Simulation summary

| formula | symmetry | case | theory | remark | result |
|---|---|---|---|---|---|
| Co2Pt | - | (001)-cut slab, about 11 Å thick, with Ni for the outermost Co | LDA | - | WF 5.54 eV |
| GeSiS3 | P21/c | sheet, 1 layer | HISS | - | electron affinity 3.06 eV |
| PdAu7Ag4 | No. 2 | - | HSE06 | - | density of states within about 0.4 eV of the Fermi energy 0.223 states/eV per atom |
| Ba2NF | No. 166 | (10-10) surface, 3.4 Å film | r2SCAN | - | mean nearest-neighbour (NN) spacing 2.413 Å; height difference between the highest and lowest nuclei in the film 2.945 Å; shortest interatomic contact 2.189 Å |
| Hf3Pd4 | No. 148 | Nb-on-Hf substitution, 1 in 12 | HSE06 | - | density of states within about 0.4 eV of the Fermi energy 0.458 states/eV per atom |
| Mg2Y3Au2AgIn | No. 8 | Cu-on-Au substitution, 1 in 6 | r2SCAN | - | ΔE_sub 1.57 eV |
| CaMgGe | No. 62 | (0 0 1) surface, 12.4 Å film | PBEsol | - | IP 2.63 eV |
| La3Pt3Ge | P-1 | Sb substituting for Ge, 1 in 4 | optB88-vdW | doubtful: it includes the strain energy of another functional's geometry | ΔE_sub -0.08 eV |
| LaY2Lu3O9 | No. 8 | neutral Lu-site vacancy (site 2 of 3), 30-atom cell, from the pure elements | r2SCAN | - | formation energy 13.37 eV |
| HfIrAl2 | Cmcm | Ni substituting for Ir, 1 in 8 | r²SCAN+rVV10 | doubtful: it includes the strain energy of another functional's geometry | ΔE_sub 0.68 eV |
| Ba5Ta4O15 | P-3m1 | Na substituting for Ba (site 1 of 3), 1 in 5 | PBEsol | doubtful | net magnetic moment of the simulation cell (spin only) 0.524 Bohr magnetons; highest spin magnetic moment among all atomic sites 0.042 Bohr magnetons |
| AgTeI | C2/m | (010) surface, 8.4 Å film | PBEsol | - | theoretical energy gap 0.00 eV |